| Formula | Symmetry | System | Theory | Remark | Result |
|---|---|---|---|---|---|
| rock-salt lanthanum nitride | - | - | r²SCAN | - | Hill-averaged shear modulus G_H 71.75 GPa; Hill-averaged Young's modulus 182.1 GPa; c11 222.0 GPa; c12 85.90 GPa; c44 74.34 GPa |
| GaTa2Se2 | R-3m, #166 | - | r²SCAN | - | DOS within ~0.2 eV of E_F 0.426 states/eV per atom |
| AuAg2RbSe2 | C2/m, #12 | - | HSE06 | - | theoretical VBM–CBM gap 2.51 eV |
| TiPbAs2O8 | P-3, #147 | - | HSE06 | - | theoretical VBM–CBM gap 4.26 eV |
| GaAuCl4 | P-1, #2 | - | PBEsol+D3(BJ) | doubtful | directionally averaged hole effective mass (harmonic mean) 4.043 m_0 |
| InGa3SbAs3 | P1 | on the lattice of InAl3SbAs3 | LC-ωPBE | - | theoretical E_g^dir 4.941 eV |
| Cu2RuV | P4/mmm, #123 | - | r2SCAN+SOC | - | magnetic moment per atom 0.24 μB per atom |
| NiAuCo3In | P-6m2 | - | WC | - | theoretical VBM–CBM gap 0.00 eV |